Relaxed structures from a DFT study of Fe on Pd's site in free-standing monolayer PdSe2 (pentagonal)

They can include metastable forms and reference structures, such as a clean host or a free molecule. Learned potentials proposed many of the starting structures, and made any amorphous part.

A slab (FePd23Se48, charge -1, net moment 5 μB), relaxed in r2SCAN+rVV10:
72
Lattice="16.9274 11.692 0 -16.9274 11.692 0 0 0 18" pbc="T T F"
Se -12.499 13.136 8.041
Se -14.117 10.132 8.078
Se -6.86 7.236 8.241
Se -8.465 10.163 8.155
Se -2.846 10.162 8.248
Se -6.855 13.088 8.198
Se -1.232 13.085 8.237
Se -8.467 16.02 8.221
Se -2.842 16.018 8.248
Se 2.824 15.978 8.218
Se -1.239 18.943 8.223
Se 4.423 18.911 8.172
Se -1.219 7.236 8.31
Se 4.414 7.241 8.295
Se 10.061 7.254 8.262
Se 2.802 10.16 8.287
Se 8.457 10.173 8.271
Se 14.062 10.187 8.297
Se 4.425 13.07 8.263
Se 10.073 13.081 8.289
Se 8.465 15.999 8.265
Se -1.191 1.383 8.431
Se -2.82 4.304 8.355
Se 2.787 4.327 8.384
Pd -11.901 9.467 8.866
Pd -9.082 12.392 8.909
Pd 2.202 18.218 8.942
Pd 5.051 3.621 8.986
Pd -9.081 6.545 8.979
Pd 7.849 6.544 9.014
Pd -6.267 9.474 8.983
Pd -0.635 9.487 9.041
Pd 5.02 9.475 9.045
Pd 10.664 9.473 9.05
Fe -14.722 12.394 8.997
Pd -3.45 12.391 8.995
Pd 2.201 12.394 9.018
Pd 7.851 12.398 9.04
Pd -6.258 15.317 8.982
Pd -0.621 15.314 8.987
Pd 5.038 15.301 8.998
Pd -3.445 18.248 9.008
Pd -0.649 21.164 9.03
Pd -3.443 6.554 9.055
Pd 2.203 6.573 9.089
Pd 13.482 12.396 9.112
Pd 10.672 15.315 9.052
Pd -0.624 3.629 9.157
Se -11.338 11.715 9.583
Se 1.616 20.466 9.644
Se -9.705 8.795 9.676
Se -5.672 11.707 9.745
Se -9.658 14.602 9.726
Se 1.597 14.629 9.748
Se -0.012 17.553 9.725
Se 5.625 17.553 9.723
Se 5.643 5.843 9.788
Se -5.664 5.861 9.789
Se -4.062 8.79 9.775
Se 1.58 8.812 9.821
Se 7.244 8.769 9.785
Se -0.022 11.719 9.774
Se 5.634 11.703 9.798
Se 11.259 11.7 9.833
Se -4.053 14.615 9.765
Se 7.249 14.626 9.792
Se -5.655 17.538 9.763
Se -4.053 20.462 9.806
Se -4.056 2.932 9.874
Se 1.593 2.954 9.938
Se -0.017 5.875 9.857
Se -0.012 23.344 9.959

A slab (FePd23Se48, charge -1, net moment 3 μB), relaxed in r2SCAN+rVV10:
72
Lattice="16.9274 11.692 0 -16.9274 11.692 0 0 0 18" pbc="T T F"
Se -0.128 1.489 7.839
Se -12.518 13.218 7.972
Se -8.462 10.127 8.223
Se -6.823 13.065 8.211
Se -6.859 7.18 8.348
Se -8.461 16.033 8.265
Se -2.657 4.185 8.369
Se 10.05 7.24 8.384
Se -2.756 10.133 8.377
Se 13.891 10.071 8.438
Se 8.412 10.179 8.45
Se 10.055 13.072 8.434
Se -2.811 15.983 8.43
Se 2.795 4.374 8.503
Se -1.106 7.193 8.501
Se 4.391 7.282 8.538
Se -14.24 10.39 8.521
Se -1.173 13.088 8.506
Se 8.502 15.996 8.495
Se -1.262 18.903 8.488
Se 4.275 19.004 8.533
Se 2.785 10.193 8.634
Se 4.381 13.126 8.62
Fe -14.761 12.714 8.69
Se 2.774 16.071 8.665
Pd -9.059 12.387 8.906
Pd 5.061 3.662 9.009
Pd -6.246 9.425 9.022
Pd -6.266 15.283 9.044
Pd -0.367 3.612 9.129
Pd -3.347 6.463 9.085
Pd 7.843 6.542 9.127
Pd -9.083 6.562 9.147
Pd -11.983 9.561 9.117
Pd -3.42 12.355 9.123
Pd -0.815 21.19 9.14
Pd 10.604 9.446 9.226
Pd 7.84 12.409 9.242
Pd 10.748 15.271 9.182
Pd -3.492 18.185 9.2
Pd -0.596 9.453 9.287
Pd 5.017 9.493 9.316
Pd -0.63 15.326 9.311
Pd 5.017 15.364 9.32
Pd 2.213 6.576 9.351
Pd 2.182 12.42 9.395
Pd 2.099 18.317 9.37
Pd 13.551 12.196 9.471
Se -11.336 11.837 9.596
Se 16.018 11.935 9.724
Se -9.67 14.581 9.72
Se -5.568 5.813 9.846
Se -4.036 8.705 9.796
Se -9.729 8.836 9.774
Se -5.665 11.659 9.762
Se 5.663 5.824 9.94
Se -4.083 14.57 9.875
Se -5.716 17.482 9.894
Se -3.889 2.893 9.972
Se 7.247 8.752 9.969
Se 11.228 11.688 9.965
Se 7.257 14.644 10.013
Se 5.632 17.624 9.966
Se -4.147 20.371 10.004
Se 1.425 20.612 9.976
Se -0.003 5.812 10.112
Se -0.049 11.693 10.082
Se 5.652 11.718 10.078
Se -0.104 17.581 10.101
Se 1.779 2.984 10.161
Se 1.589 8.79 10.154
Se 1.561 14.65 10.156

A slab (FePd23Se48, charge -1, net moment 1 μB), relaxed in HSE06:
72
Lattice="17.0428 11.6918 0 -17.0428 11.6918 0 0 0 17" pbc="T T F"
Se -1.256 1.398 7.709
Se -2.885 4.33 7.693
Se -1.252 7.246 7.739
Se 10.126 7.228 7.748
Se 8.516 10.165 7.732
Se 14.176 10.173 7.684
Se 10.118 13.087 7.724
Se 8.513 16.013 7.742
Se -1.261 18.904 7.742
Se 2.872 4.328 7.768
Se -6.925 7.246 7.764
Se 4.448 7.248 7.777
Se -8.524 10.157 7.801
Se -2.858 10.164 7.771
Se 2.832 10.166 7.755
Se -12.65 13.084 7.846
Se -6.924 13.086 7.799
Se -1.253 13.074 7.772
Se 4.435 13.092 7.766
Se -8.529 15.995 7.823
Se -2.853 15.998 7.783
Se 2.842 16.008 7.784
Se 4.437 18.939 7.809
Se -14.156 10.205 7.868
Pd -0.662 3.629 8.413
Pd 13.57 12.397 8.447
Pd 5.082 3.642 8.546
Pd -9.138 6.546 8.512
Pd -3.473 6.549 8.478
Pd 2.22 6.552 8.484
Pd 7.906 6.556 8.51
Pd -6.3 9.47 8.52
Pd -0.633 9.47 8.492
Pd 5.056 9.485 8.49
Pd 10.735 9.47 8.462
Fe -14.828 12.394 8.499
Pd -9.138 12.389 8.548
Pd -3.47 12.388 8.523
Pd 2.215 12.393 8.501
Pd 7.901 12.399 8.473
Pd -6.303 15.317 8.54
Pd -0.625 15.303 8.51
Pd 5.064 15.317 8.505
Pd 10.732 15.316 8.47
Pd -3.474 18.232 8.492
Pd 2.21 18.236 8.514
Pd -0.651 21.144 8.451
Pd -11.949 9.464 8.58
Se 1.543 2.892 9.129
Se -17.007 11.701 9.15
Se -4.087 2.938 9.189
Se -5.686 5.85 9.224
Se -0.008 5.847 9.186
Se -4.081 8.773 9.249
Se 1.588 8.779 9.216
Se 7.283 8.79 9.218
Se -0.005 11.695 9.235
Se 5.686 11.715 9.227
Se 11.355 11.703 9.198
Se 1.598 14.622 9.246
Se 7.291 14.624 9.222
Se -0.017 17.541 9.224
Se -4.082 20.484 9.181
Se 1.556 20.46 9.229
Se 5.692 5.884 9.257
Se -9.725 8.765 9.296
Se -11.355 11.695 9.284
Se -5.686 11.699 9.27
Se -9.745 14.611 9.316
Se -4.084 14.62 9.269
Se 5.685 17.542 9.254
Se -5.693 17.559 9.255

A slab (FePd23Se48, charge -1, net moment 3 μB), relaxed in HSE06:
72
Lattice="17.0428 11.6918 0 -17.0428 11.6918 0 0 0 17" pbc="T T F"
Se -12.59 13.163 7.593
Se -8.517 10.148 7.693
Se -14.189 10.154 7.654
Se -2.845 10.155 7.74
Se -6.903 13.095 7.703
Se -1.243 13.08 7.731
Se -8.517 16.021 7.749
Se -2.846 16.011 7.742
Se 2.849 15.981 7.74
Se -1.265 18.921 7.731
Se 4.419 18.921 7.743
Se -2.846 4.3 7.825
Se -6.921 7.229 7.756
Se -1.243 7.233 7.787
Se 4.456 7.242 7.804
Se 10.122 7.245 7.776
Se 2.839 10.16 7.792
Se 8.512 10.167 7.807
Se 14.174 10.183 7.814
Se 4.444 13.076 7.793
Se 10.119 13.08 7.827
Se 8.521 15.997 7.789
Se -1.234 1.36 7.944
Se 2.828 4.333 7.857
Pd -11.978 9.463 8.413
Pd -9.125 12.391 8.406
Pd 5.088 3.644 8.488
Pd -9.146 6.547 8.488
Pd -3.465 6.547 8.523
Pd 2.23 6.576 8.534
Pd 7.906 6.551 8.521
Pd -6.304 9.47 8.463
Pd -0.63 9.477 8.501
Pd 5.057 9.473 8.544
Pd 10.73 9.467 8.543
Fe -14.827 12.392 8.497
Pd -3.463 12.389 8.466
Pd 2.216 12.393 8.507
Pd -6.298 15.318 8.475
Pd -0.625 15.312 8.47
Pd 5.062 15.309 8.51
Pd -3.475 18.234 8.495
Pd 2.202 18.209 8.471
Pd -0.657 21.142 8.517
Pd -0.633 3.63 8.59
Pd 7.894 12.397 8.55
Pd 13.557 12.394 8.604
Pd 10.736 15.316 8.55
Se -11.379 11.734 9.059
Se 1.606 20.454 9.143
Se -9.767 8.794 9.184
Se -4.089 8.788 9.225
Se -5.687 11.705 9.188
Se -0.012 11.709 9.221
Se -9.745 14.602 9.196
Se -4.08 14.618 9.211
Se 1.593 14.626 9.22
Se -5.689 17.54 9.243
Se -0.023 17.544 9.206
Se 5.674 17.554 9.221
Se -4.092 2.946 9.318
Se 1.58 2.939 9.343
Se -5.689 5.865 9.256
Se 0.014 5.863 9.261
Se 5.695 5.863 9.28
Se 1.583 8.803 9.27
Se 7.277 8.774 9.275
Se 5.674 11.706 9.285
Se 11.336 11.692 9.313
Se 7.277 14.631 9.274
Se -4.092 20.457 9.266
Se -0.018 23.316 9.407

A slab (FePd23Se48, charge -1, net moment 5 μB), relaxed in HSE06:
72
Lattice="17.0428 11.6918 0 -17.0428 11.6918 0 0 0 17" pbc="T T F"
Se -12.57 13.13 7.542
Se -14.209 10.1 7.601
Se -6.906 7.228 7.744
Se -8.503 10.154 7.657
Se -6.903 13.089 7.702
Se -8.509 16.018 7.732
Se 2.848 15.98 7.737
Se -1.262 18.936 7.743
Se 4.44 18.895 7.683
Se -1.247 7.234 7.828
Se 4.434 7.236 7.816
Se 10.127 7.248 7.77
Se -2.858 10.158 7.764
Se 2.836 10.159 7.8
Se 8.524 10.165 7.789
Se 14.164 10.184 7.832
Se -1.251 13.078 7.752
Se 4.444 13.068 7.775
Se 10.134 13.08 7.809
Se -2.857 16.015 7.753
Se 8.535 15.994 7.765
Se -2.844 4.304 7.876
Se 2.813 4.327 7.881
Se -1.219 1.38 7.974
Pd -11.974 9.458 8.342
Pd -9.132 12.388 8.386
Pd 2.215 18.216 8.439
Pd 5.091 3.63 8.458
Pd -9.136 6.546 8.453
Pd 7.907 6.549 8.501
Pd -6.305 9.471 8.463
Pd -0.641 9.482 8.53
Pd 5.059 9.475 8.534
Pd 10.734 9.47 8.541
Fe -14.824 12.396 8.502
Pd -3.473 12.39 8.488
Pd 2.215 12.394 8.508
Pd 7.906 12.397 8.526
Pd -6.298 15.318 8.473
Pd -0.63 15.312 8.478
Pd 5.071 15.305 8.484
Pd 10.74 15.316 8.549
Pd -3.473 18.238 8.505
Pd -0.657 21.152 8.548
Pd -3.473 6.549 8.556
Pd 2.215 6.57 8.574
Pd 13.566 12.397 8.622
Pd -0.639 3.633 8.667
Se -11.392 11.712 9.029
Se -9.766 8.792 9.13
Se 1.615 20.459 9.135
Se -4.101 8.792 9.249
Se -5.701 11.706 9.204
Se -0.013 11.719 9.24
Se -9.727 14.6 9.182
Se -4.088 14.621 9.228
Se 1.591 14.629 9.215
Se 7.289 14.628 9.248
Se -5.691 17.54 9.24
Se -0.004 17.552 9.191
Se 5.682 17.553 9.182
Se -5.702 5.866 9.267
Se -0.01 5.889 9.328
Se 5.696 5.851 9.257
Se 1.58 8.808 9.277
Se 7.289 8.77 9.256
Se 5.683 11.709 9.26
Se 11.337 11.698 9.311
Se -4.098 20.457 9.283
Se -4.103 2.94 9.351
Se 1.593 2.993 9.413
Se -0.039 23.341 9.458

A slab (FePd23Se48, charge -2, net moment 2 μB), relaxed in r2SCAN+rVV10:
72
Lattice="16.9274 11.692 0 -16.9274 11.692 0 0 0 18" pbc="T T F"
Se -0.162 1.473 7.806
Se -12.592 13.246 7.962
Se -8.477 10.126 8.109
Se -6.837 13.083 8.098
Se -2.64 4.237 8.234
Se -6.873 7.178 8.241
Se 13.911 10.06 8.236
Se -8.475 16.052 8.216
Se 10.036 7.256 8.341
Se -2.739 10.146 8.284
Se -2.8 15.983 8.325
Se -1.061 7.214 8.432
Se -1.156 13.088 8.444
Se -1.271 18.921 8.371
Se 8.41 10.183 8.499
Se -14.244 10.37 8.475
Se 10.074 13.019 8.514
Se 8.497 15.973 8.462
Se 4.278 18.992 8.488
Se 2.772 4.369 8.587
Se 4.382 7.28 8.599
Se 2.784 16.06 8.637
Se 2.786 10.19 8.693
Fe -14.81 12.699 8.697
Se 4.385 13.114 8.666
Pd -9.064 12.385 8.806
Pd -6.254 9.433 8.897
Pd 5.049 3.657 9.026
Pd -3.317 6.5 8.95
Pd -3.418 12.363 9.014
Pd -6.27 15.293 8.952
Pd -0.811 21.199 9.042
Pd -0.393 3.614 9.068
Pd 7.842 6.542 9.125
Pd -9.081 6.556 9.079
Pd -11.981 9.551 9.059
Pd 10.762 15.258 9.112
Pd -3.489 18.185 9.096
Pd 10.617 9.439 9.221
Pd -0.629 15.328 9.239
Pd -0.6 9.468 9.258
Pd 7.839 12.409 9.301
Pd 5.021 15.361 9.326
Pd 2.096 18.313 9.311
Pd 2.199 6.579 9.406
Pd 5.014 9.488 9.382
Pd 2.175 12.426 9.419
Se -11.327 11.826 9.529
Pd 13.546 12.161 9.464
Se -5.668 11.664 9.63
Se -5.532 5.81 9.702
Se -4.046 8.726 9.682
Se -9.717 8.839 9.688
Se 16.085 11.897 9.719
Se -9.663 14.566 9.658
Se -3.867 2.879 9.811
Se -4.082 14.576 9.765
Se -5.702 17.486 9.813
Se 5.644 17.629 9.93
Se -4.083 20.395 9.876
Se 1.413 20.6 9.922
Se 5.676 5.809 9.965
Se 7.254 8.74 10.011
Se 7.266 14.66 10.026
Se -0.121 17.59 10.007
Se -0.044 5.805 10.08
Se 11.234 11.639 10.079
Se -0.073 11.71 10.065
Se 5.651 11.716 10.139
Se 1.545 14.668 10.134
Se 1.697 2.927 10.184
Se 1.553 8.799 10.194

A slab (FePd23Se48, charge -2, net moment 2 μB), relaxed in r2SCAN+rVV10:
72
Lattice="16.9274 11.692 0 -16.9274 11.692 0 0 0 18" pbc="T T F"
Se -0.01 1.532 7.689
Se -12.535 13.265 8.014
Se -8.462 10.129 8.166
Se -6.819 13.068 8.154
Se -2.625 4.192 8.344
Se -6.862 7.182 8.288
Se 10.033 7.243 8.32
Se 13.895 10.088 8.315
Se -8.47 16.034 8.253
Se -2.727 10.125 8.382
Se 8.388 10.175 8.435
Se 10.035 13.055 8.392
Se -2.8 15.981 8.374
Se 8.486 15.992 8.446
Se -1.265 18.906 8.4
Se -14.222 10.414 8.475
Se -1.153 13.086 8.518
Se 4.27 19.014 8.493
Se -1.065 7.19 8.582
Se 4.384 7.272 8.624
Se 4.369 13.112 8.646
Se 2.767 16.069 8.644
Se 2.78 4.358 8.727
Se 2.764 10.181 8.739
Fe -14.766 12.736 8.701
Pd -9.046 12.385 8.873
Pd -6.246 9.426 8.963
Pd -6.259 15.286 8.987
Pd -0.815 21.204 9.015
Pd -0.353 3.587 9.134
Pd 5.075 3.664 9.104
Pd -3.329 6.466 9.068
Pd 7.846 6.54 9.127
Pd -9.086 6.562 9.092
Pd -11.977 9.568 9.084
Pd -3.412 12.354 9.096
Pd 10.739 15.255 9.117
Pd -3.492 18.19 9.117
Pd 10.595 9.449 9.169
Pd 7.828 12.408 9.229
Pd -0.629 15.338 9.289
Pd 5.008 15.363 9.3
Pd 2.092 18.328 9.317
Pd -0.594 9.458 9.363
Pd 5.005 9.489 9.39
Pd 13.534 12.218 9.352
Pd 2.212 6.588 9.495
Se 16.016 11.967 9.533
Pd 2.175 12.428 9.451
Se -11.313 11.836 9.589
Se -9.719 8.837 9.723
Se -5.663 11.659 9.702
Se -9.634 14.568 9.729
Se -5.565 5.802 9.767
Se -4.046 8.702 9.769
Se -4.078 14.576 9.823
Se -5.712 17.491 9.818
Se -3.887 2.894 9.901
Se 11.224 11.679 9.913
Se 5.632 17.629 9.918
Se -4.13 20.386 9.902
Se 1.411 20.631 9.893
Se 5.691 5.83 10.011
Se 7.257 8.75 9.981
Se 7.251 14.65 9.982
Se -0.118 17.607 10.046
Se -0.058 11.71 10.135
Se 5.654 11.727 10.115
Se 0 5.766 10.184
Se 1.555 14.676 10.163
Se 1.715 2.828 10.311
Se 1.57 8.806 10.291

A slab (FePd23Se48, charge -2, net moment 4 μB), relaxed in r2SCAN+rVV10:
72
Lattice="16.9274 11.692 0 -16.9274 11.692 0 0 0 18" pbc="T T F"
Se -0.036 1.506 7.711
Se -12.526 13.234 7.988
Se -6.822 13.055 8.145
Se -8.473 10.119 8.189
Se -8.468 16.028 8.225
Se -6.86 7.167 8.329
Se 10.037 7.236 8.293
Se 13.897 10.074 8.301
Se -2.801 15.973 8.345
Se -2.609 4.178 8.382
Se -2.738 10.123 8.351
Se 8.399 10.185 8.435
Se 10.034 13.067 8.406
Se -1.252 18.901 8.395
Se -1.08 7.189 8.525
Se -14.23 10.407 8.506
Se -1.158 13.086 8.477
Se 8.466 16.001 8.471
Se 4.271 19.014 8.525
Se 2.776 4.347 8.627
Se 4.39 7.272 8.563
Se 4.379 13.12 8.629
Se 2.767 16.076 8.646
Se 2.777 10.19 8.671
Fe -14.76 12.731 8.715
Pd -9.051 12.381 8.873
Pd 5.069 3.659 9.048
Pd -6.253 9.42 8.979
Pd -6.26 15.278 8.967
Pd -0.816 21.2 9.027
Pd -0.33 3.592 9.132
Pd -3.332 6.453 9.069
Pd 7.846 6.536 9.091
Pd -9.097 6.564 9.128
Pd 10.61 9.438 9.148
Pd -11.982 9.568 9.115
Pd -3.411 12.352 9.07
Pd -3.486 18.182 9.091
Pd 7.827 12.408 9.238
Pd 10.722 15.26 9.151
Pd -0.594 9.457 9.301
Pd 5.011 9.487 9.337
Pd -0.632 15.332 9.263
Pd 5.003 15.364 9.316
Pd 2.088 18.326 9.337
Pd 2.217 6.577 9.414
Pd 13.546 12.189 9.358
Pd 2.179 12.427 9.408
Se -11.318 11.841 9.593
Se 16.016 11.955 9.57
Se -5.658 11.658 9.697
Se -9.645 14.574 9.7
Se -5.563 5.807 9.822
Se -4.043 8.7 9.751
Se -9.725 8.843 9.76
Se -4.075 14.573 9.801
Se -5.708 17.484 9.789
Se -3.912 2.86 9.903
Se 7.251 8.741 9.949
Se 11.234 11.67 9.903
Se -4.12 20.373 9.885
Se 1.402 20.623 9.924
Se 5.683 5.826 9.957
Se 7.242 14.648 10
Se -0.124 17.594 10.043
Se 5.623 17.628 9.956
Se 0.009 5.789 10.129
Se -0.055 11.705 10.081
Se 5.647 11.719 10.096
Se 1.549 14.663 10.141
Se 1.584 8.791 10.204
Se 1.79 2.9 10.289

A slab (FePd23Se48, charge -2, net moment 6 μB), relaxed in r2SCAN+rVV10:
72
Lattice="16.9274 11.692 0 -16.9274 11.692 0 0 0 18" pbc="T T F"
Se -0.068 1.492 7.628
Se 13.934 10.068 7.891
Se -8.482 10.129 8.03
Se -6.854 13.058 7.97
Se -12.555 13.217 8.004
Se -2.809 15.966 8.033
Se 10.013 7.241 8.081
Se -2.75 10.122 8.125
Se -8.489 16.03 8.064
Se -1.261 18.923 8.051
Se -2.598 4.214 8.196
Se -6.859 7.17 8.157
Se -1.165 13.072 8.191
Se -1.062 7.195 8.329
Se 8.403 10.186 8.276
Se 10.066 13.033 8.304
Se 8.48 15.987 8.296
Se 4.301 19.011 8.346
Se 4.384 7.245 8.436
Se 4.39 13.112 8.421
Se 2.784 16.08 8.401
Se 2.781 10.179 8.478
Se -14.237 10.362 8.453
Se 2.749 4.325 8.683
Pd -9.065 12.383 8.747
Pd -6.255 9.429 8.8
Pd -3.415 12.359 8.817
Fe -14.866 12.755 8.751
Pd -6.264 15.289 8.752
Pd -3.477 18.185 8.777
Pd -0.814 21.197 8.776
Pd -3.317 6.48 8.87
Pd 7.843 6.535 8.94
Pd 10.624 9.43 8.937
Pd -0.638 15.323 8.947
Pd -0.349 3.604 9.04
Pd 5.052 3.649 9.02
Pd -9.086 6.553 8.959
Pd -11.972 9.551 8.988
Pd 10.743 15.255 8.964
Pd -0.602 9.468 9.088
Pd 7.835 12.406 9.088
Pd 5.007 15.358 9.115
Pd 2.096 18.324 9.099
Pd 5.009 9.476 9.173
Pd 13.554 12.158 9.181
Pd 2.177 12.429 9.169
Pd 2.211 6.598 9.327
Se -5.648 11.668 9.499
Se -11.308 11.806 9.522
Se 16.082 11.877 9.499
Se -4.059 14.59 9.531
Se -5.677 17.501 9.542
Se -4.055 20.405 9.539
Se -5.537 5.796 9.623
Se -4.04 8.724 9.56
Se -9.713 8.826 9.601
Se -9.613 14.59 9.582
Se -3.904 2.839 9.665
Se -0.14 17.584 9.705
Se 7.258 8.747 9.797
Se 11.259 11.607 9.812
Se -0.068 11.727 9.832
Se 7.244 14.647 9.828
Se 5.632 17.61 9.779
Se 1.356 20.58 9.777
Se 5.688 5.831 9.852
Se 5.639 11.716 9.91
Se 1.528 14.671 9.865
Se -0.019 5.827 9.992
Se 1.561 8.831 10.035
Se 1.668 2.872 10.372

A slab (FePd23Se48, charge -2), relaxed in r2SCAN+rVV10:
72
Lattice="16.9274 11.692 0 -16.9274 11.692 0 0 0 18" pbc="T T F"
Se -1.266 1.383 8.03
Se 2.858 4.317 8.144
Se -2.894 4.352 8.074
Se 14.128 10.173 8.147
Se -1.229 7.249 8.173
Se 10.072 7.225 8.224
Se 4.44 7.253 8.189
Se 2.803 10.174 8.213
Se 8.452 10.169 8.199
Se 4.408 13.108 8.245
Se 10.054 13.088 8.193
Se 8.437 16.025 8.209
Se -6.88 7.256 8.26
Se -2.851 10.168 8.26
Se -6.879 13.092 8.304
Se -1.231 13.084 8.271
Se -8.495 15.985 8.329
Se -2.832 16.002 8.294
Se 2.808 16.041 8.311
Se -1.228 18.902 8.279
Se -8.495 10.153 8.364
Se -12.635 13.073 8.439
Se 4.389 18.997 8.387
Se -14.063 10.3 8.488
Pd -0.653 3.603 8.77
Pd 2.217 6.535 8.908
Pd -3.446 6.55 8.943
Pd 10.67 9.471 8.946
Pd 13.48 12.4 8.882
Pd 10.66 15.317 8.94
Pd 5.017 3.637 9.037
Pd -9.078 6.544 9.047
Pd 7.851 6.553 9.001
Pd -0.624 9.463 8.973
Pd 5.022 9.481 8.96
Fe -14.726 12.394 9.005
Pd -3.442 12.389 9.039
Pd 2.201 12.393 9.004
Pd 7.845 12.398 8.964
Pd 5.026 15.325 9.027
Pd -3.447 18.234 9.015
Pd -0.614 21.149 8.977
Pd -6.256 9.469 9.055
Pd -9.076 12.385 9.119
Pd -6.267 15.316 9.067
Pd -0.619 15.306 9.053
Pd 2.184 18.253 9.104
Pd -11.874 9.491 9.222
Se 1.533 2.795 9.517
Se -4.028 2.944 9.629
Se 0.007 5.789 9.609
Se -16.82 11.715 9.57
Se -5.643 5.839 9.732
Se 5.632 5.883 9.739
Se 1.591 8.747 9.697
Se 7.235 8.786 9.72
Se 5.634 11.705 9.736
Se 11.284 11.698 9.701
Se 7.254 14.621 9.736
Se -4.029 20.494 9.686
Se -4.033 8.76 9.785
Se -5.651 11.696 9.808
Se -0.007 11.677 9.761
Se -4.049 14.615 9.812
Se 1.6 14.612 9.797
Se -0.036 17.532 9.83
Se 5.633 17.539 9.82
Se -5.668 17.561 9.793
Se -9.631 8.742 9.915
Se -9.726 14.609 9.863
Se 1.545 20.47 9.871
Se -11.256 11.706 9.97

A slab (FePd23Se48, charge -2, net moment 2 μB), relaxed in HSE06:
72
Lattice="17.0428 11.6918 0 -17.0428 11.6918 0 0 0 17" pbc="T T F"
Se -12.613 13.172 7.54
Se -14.218 10.165 7.6
Se -8.532 10.151 7.614
Se -2.818 10.149 7.734
Se -6.908 13.105 7.658
Se -1.222 13.081 7.709
Se -8.529 16.036 7.724
Se -2.828 16.02 7.722
Se 2.836 15.977 7.703
Se -1.256 18.935 7.738
Se 4.411 18.913 7.684
Se -6.923 7.218 7.753
Se -1.225 7.228 7.818
Se 4.448 7.242 7.813
Se 10.116 7.253 7.802
Se 2.829 10.158 7.807
Se 4.445 13.065 7.792
Se 8.523 15.989 7.81
Se -2.825 4.289 7.901
Se 2.807 4.34 7.867
Se 8.513 10.171 7.865
Se 14.185 10.192 7.869
Se 10.116 13.065 7.894
Se -1.222 1.362 8.011
Pd -12.003 9.463 8.337
Pd -9.136 12.39 8.337
Pd -6.313 9.478 8.415
Pd -3.452 12.394 8.425
Pd -6.302 15.323 8.436
Pd 2.202 18.208 8.437
Pd 5.072 3.64 8.457
Pd -9.155 6.545 8.461
Pd -3.455 6.551 8.546
Pd 7.898 6.55 8.53
Pd -0.613 9.481 8.52
Fe -14.83 12.391 8.492
Pd 2.215 12.393 8.51
Pd -0.611 15.319 8.453
Pd 5.043 15.306 8.491
Pd -3.465 18.237 8.494
Pd -0.642 21.148 8.544
Pd 2.23 6.579 8.565
Pd 5.042 9.468 8.567
Pd 10.737 9.465 8.593
Pd 7.884 12.393 8.596
Pd 10.748 15.31 8.599
Pd -0.609 3.632 8.655
Pd 13.567 12.398 8.673
Se -11.394 11.732 8.988
Se -9.789 8.807 9.1
Se -5.684 11.721 9.126
Se -9.759 14.595 9.142
Se 1.627 20.452 9.123
Se -4.088 8.797 9.205
Se -0.015 11.721 9.227
Se -4.078 14.616 9.163
Se 1.603 14.631 9.21
Se -5.681 17.534 9.23
Se -0.014 17.547 9.2
Se 5.656 17.562 9.183
Se -5.686 5.877 9.257
Se 0.02 5.872 9.313
Se 5.686 5.85 9.275
Se 1.593 8.807 9.307
Se 7.258 8.767 9.302
Se 5.653 11.707 9.31
Se 7.249 14.64 9.28
Se -4.077 20.445 9.3
Se -4.074 2.947 9.396
Se 1.609 2.928 9.381
Se 11.343 11.685 9.365
Se 0 23.309 9.46

A slab (FePd23Se48, charge +1, net moment 3 μB), relaxed in rev-vdW-DF2:
72
Lattice="17.0348 11.7633 0 -17.0348 11.7633 0 0 0 18" pbc="T T F"
Se -1.261 1.42 8.161
Se -2.878 4.357 8.2
Se 2.874 4.374 8.185
Se -6.916 7.285 8.231
Se -1.251 7.299 8.189
Se 4.449 7.296 8.23
Se 10.116 7.291 8.237
Se -8.533 10.235 8.247
Se -2.855 10.236 8.209
Se 2.838 10.234 8.226
Se 8.504 10.227 8.233
Se 14.163 10.21 8.21
Se -6.922 13.168 8.24
Se -1.238 13.168 8.217
Se 4.445 13.173 8.243
Se 10.116 13.172 8.229
Se -8.527 16.115 8.224
Se -2.86 16.105 8.215
Se 8.501 16.104 8.245
Se -1.24 19.046 8.227
Se -12.657 13.15 8.349
Se 2.833 16.114 8.255
Se 4.455 19.049 8.282
Se -14.194 10.28 8.396
Pd -0.644 3.653 8.924
Pd 5.069 3.655 9.008
Pd -9.138 6.582 9.017
Pd -3.468 6.593 8.985
Pd 2.211 6.587 8.969
Pd 7.893 6.59 9.006
Pd -6.303 9.528 8.997
Pd -0.627 9.53 8.973
Pd 5.06 9.531 9.012
Pd 10.732 9.53 9.004
Fe -14.82 12.469 8.999
Pd -9.145 12.477 9.026
Pd -3.465 12.473 8.993
Pd 2.214 12.469 9.002
Pd 7.894 12.466 9.011
Pd 13.574 12.461 8.975
Pd -6.304 15.409 8.999
Pd -0.631 15.407 8.992
Pd 5.056 15.409 9.03
Pd 10.732 15.41 9.005
Pd -3.464 18.348 8.997
Pd 2.218 18.351 9.032
Pd -0.64 21.284 8.993
Pd -11.962 9.522 9.076
Se 1.589 2.894 9.603
Se -0.026 5.889 9.719
Se 1.596 8.824 9.748
Se -16.983 11.789 9.651
Se -4.073 2.94 9.754
Se -5.69 5.889 9.771
Se 5.669 5.892 9.775
Se -9.728 8.819 9.801
Se -4.072 8.834 9.757
Se 7.289 8.833 9.788
Se -11.345 11.755 9.839
Se -5.687 11.766 9.774
Se -0.016 11.765 9.761
Se 5.667 11.77 9.787
Se 11.351 11.771 9.762
Se -9.735 14.728 9.791
Se -4.075 14.711 9.771
Se 1.591 14.704 9.777
Se 7.284 14.702 9.794
Se -5.687 17.647 9.766
Se -0.02 17.642 9.772
Se 5.679 17.64 9.813
Se -4.078 20.587 9.778
Se 1.556 20.564 9.815
